DFT results

PET-OMat-S (machine-learned potential) run on Li2AgAl (space group F-43m) finished: ΔH_f = -0.26 eV atom⁻¹
r²SCAN run on ordered Hf0.5Zr0.5 (space group P-3m1, #164) (remark: doubtful: it includes the strain energy of another functional's geometry) finished: ΔH_f = 0.02 eV atom⁻¹
DFT-LDA run on ordered CuS0.5Te0.5 (space group P4mm, #99) (remark: doubtful: it includes the strain energy of another functional's geometry) finished: ΔH_f = -0.07 eV atom⁻¹
PET-OMat-S (machine-learned potential) run on MnPBr (space group Pca21) (remark: not the ground state) finished: ΔH_f = -0.21 eV atom⁻¹
GGA-PBEsol run on SnPt2S2Te3Se, sheet finished: ΔH_f = -0.30 eV atom⁻¹
GGA-PBEsol run on ordered Ge0.25Si0.75O2 (space group Cmmm, #65) (remark: doubtful: it includes the strain energy of another functional's geometry) finished: ΔH_f = -2.53 eV atom⁻¹
PW91 run on Ge2HfPt (space group Pmn21, #31) (remark: doubtful: it includes the strain energy of another functional's geometry) finished: ΔH_f = -0.48 eV atom⁻¹
DFT-LDA run on HfSSe (space group Cm, #8) (remark: doubtful: it includes the strain energy of another functional's geometry) finished: ΔH_f = -1.51 eV atom⁻¹